amorphous Ga-Zn oxide (Ga:Zn = 5:1), Ga atom (bonded to 4 O and 1 H; to 5 O without the defect; 2.13 Å from the defect) at an O vacancy holding two H (charge 0; as two H on metals; the missing O was bonded to 3 Ga; nearest metals Ga at 1.8 Å, Ga at 2.1 Å, Ga at 2.2 Å, Ga at 3.1 Å and Zn at 3.4 Å) by HSE06 on r2SCAN geometries (remark: such values missed their lab check; a learned potential made the glass) → quadrupole interaction constant C_Q of the ⁷¹Ga nucleus 31.6 MHz
amorphous In-Ga oxide (In:Ga = 1:5), Ga atom (bonded to 4 O at 1.80 to 1.88 Å) (the higher in coupling of 2 such), defect-free, quenched sample 3 by r2SCAN with semicore states (remark: such values missed their lab check; a learned potential made the glass) → quadrupole interaction constant C_Q of the ⁷¹Ga nucleus 19.5 MHz